{"formula": "Fr1 K2 Nb1 O4", "sg": "I-42m", "xc": "PET-MAD-S 1.6 (machine-learned potential)", "V/N [Å³/atom]": 22.2}
{"formula": "Ag1 Ba1 Ga1 Mg1", "sg": "R3m", "case": "(11-20) face, 4.7 Å thick film", "xc": "DFT-HSE06", "calculated band gap Eg [eV]": 0.00}
{"formula": "Ag3 Au2 Mg2 Pd5", "sg": "Cm", "xc": "DFT-r2SCAN", "calculated band gap Eg [eV]": 0.00}
{"formula": "Ti2AlO5", "sg": "Cmcm", "case": "(001) surface, 9.7 Å film", "xc": "r2SCAN+D3(BJ)", "calculated band gap Eg [eV]": 0.00}